compound	space group	case	functional	remark	result
aqueous half-reaction [MoOCl(OH)2(H2O)2] + e⁻ ⇌ [MoCl(OH)4(H2O)]⁻	-	-	ωB97M-V/SMD//B3LYP-D4 with no outer waters and a literature proton hydration energy	this method missed its lab check; the method's mean absolute error on like measurements is 0.49 V	E°_red (vs. SHE) -0.39 V
thermal ALD of iridium on Ir(111) with IrH(PF$_{3}$)$_{4}$ as the precursor and 1,3-cyclohexadiene as the co-reactant	-	doses: 10 Pa for 2 s then 100 Pa for 10 s, with 5 s purges, chd: 1,3-cyclohexadiene	a mean-field microkinetic model on r2SCAN+rVV10//rev-vdW-DF2 (worse than guessing on published processes)	this model missed its lab check; unlimited, CVD-like growth from an endless supply of gas	net number of Ir atoms deposited per unit area per cycle at 100 °C 0.24 atoms/nm²
SiCl$_{4}$/a-HfO$_{2}$ (6.7 F nm⁻²)	-	associative (non-dissociative) adsorption at 0.84 nm⁻²	r2SCAN+rVV10	one small patch, and a learned potential made the glass; the surface is metastable, as it has a lower form; at best metastable, as a reacted form is lower in r2SCAN+rVV10	shortest Cl-Hf bond length between adsorbate and surface 3.03 angstrom; largest Si-Cl bond length change, adsorbed minus free molecule 0.040 angstrom
parallel bilayer GaS sliding from the AbbA BccB to the AbbA CaaC configuration	-	sites labeled bottom to top, uppercase for anions and lowercase for cations	LDA	not checked against measurements	monolayer 2D elastic constant C11 94.0 N/m; monolayer 2D elastic constant C12 22.5 N/m
NH$_{2}$/NH-terminated β-Si$_{3}$N$_{4}$(0001) (6.0 NH$_{2}$ nm⁻², 6.0 NH nm⁻²)	-	band of the antisymmetric deformation of CH3 bonded to Si (2 modes per cell) at the reacting site after the step N-H* + SiMe2(NMe2)2 → N-SiMe(NMe2)2* + CH4, slab model with a cell area of 1.5 nm²	r2SCAN+rVV10	not checked against measurements; the product may have lower forms	per-cell infrared absorption intensity for light polarized normal to the surface 1.7 km/mol
gaseous SiH3(StBu)	-	name: (tert-butanethiolato)silane	binary-encounter-Bethe (BEB) theory on Hartree-Fock orbitals with an ωB97M-V threshold	not checked against measurements	total electron-impact ionization cross section Q$_{ion}$(70 eV) 18.2 Å²; total electron-impact ionization cross section Q$_{ion}$(100 eV) 17.4 Å²; total electron-impact ionization cross section Q$_{ion}$(200 eV) 13.5 Å²; total electron-impact ionization cross section Q$_{ion}$(500 eV) 7.71 Å²; total electron-impact ionization cross section Q$_{ion}$(1000 eV) 4.62 Å²
amorphous In-Ga oxide (In:Ga = 2:1)	-	Ga atom (bonded to 6 O; 3.47 Å from the defect) at interstitial H (charge -1; as H on metal; nearest metals In at 1.9 Å, Ga at 2.4 Å, In at 2.6 Å, Ga at 2.9 Å and In at 3.0 Å)	r²SCAN	not checked against measurements; a learned potential made the glass; usually not the lowest form at this charge; without the cell's charged background, about 0.2 eV higher per unit of positive charge; with the core hole its sign may differ	initial-state contribution to the Ga 1s binding energy shift from the average over Ga atoms in the defect-free film -0.16 eV; defect-induced initial-state shift in the Ga 1s binding energy of the same atom -0.04 eV
indium(III) phosphide	F-43m, no. 216	under hydrostatic tension	RPBE	-	negative pressure −P at an average linear strain of 12% 7.89 GPa; negative pressure −P at an average linear strain of 14% 7.95 GPa; negative pressure −P at an average linear strain of 16% 7.86 GPa; negative pressure −P at an average linear strain of 18% 7.65 GPa